Computed values

Within r2SCAN meta-GGA, V10Ge6C in P-31m is found to have a shortest V–C distance of 2.07 angstrom, a minimum V–V interatomic distance of 2.45 angstrom and a shortest V–Ge distance of 2.51 angstrom.
Within r2SCAN meta-GGA, Sc3Mn7B2 in R-3m is found to have a shortest Mn–B distance of 2.10 angstrom, a minimum Mn–Mn interatomic distance of 2.55 angstrom, a shortest Sc–B distance of 2.99 angstrom and a shortest Sc–Mn distance of 2.99 angstrom.
Within r2SCAN meta-GGA, Ba8RhPtAu2 in P2/m is found to have a shortest Ba–Rh distance of 3.05 angstrom, a shortest Ba–Pt distance of 3.13 angstrom and a shortest Ba–Au distance of 3.26 angstrom.
Ba$_2$PdCu$_3$Sn$_4$ in P$\bar{4}$m2, tetragonal was studied in r2SCAN meta-GGA, where its shortest Cu–Sn distance equals 2.67 angstrom, its shortest Pd–Sn distance equals 2.67 angstrom and its shortest Ba–Pd distance equals 3.54 angstrom.
Within r2SCAN meta-GGA, Li$_3$SrP$_2$ in C2/m, monoclinic is found to have a minimum P–P interatomic distance of 2.25 angstrom, a shortest Li–P distance of 2.45 angstrom and a shortest Sr–P distance of 3.17 angstrom.
Within r2SCAN+U, BaCu$_2$RhF$_8$ in C2/m, monoclinic is found to have a shortest Cu–F distance of 1.89 angstrom, a shortest Rh–F distance of 1.97 angstrom and a shortest Ba–F distance of 2.68 angstrom.
Within r2SCAN meta-GGA, Nb$_4$CS$_5$ in C2/m, monoclinic is found to have a shortest Nb–C distance of 2.12 angstrom and a shortest Nb–S distance of 2.44 angstrom.
Ba$_2$CuRhO$_6$ in C2/m, monoclinic was studied in r2SCAN meta-GGA, where its shortest Rh–O distance equals 1.94 angstrom, its shortest Cu–O distance equals 1.98 angstrom and its shortest Ba–O distance equals 2.73 angstrom.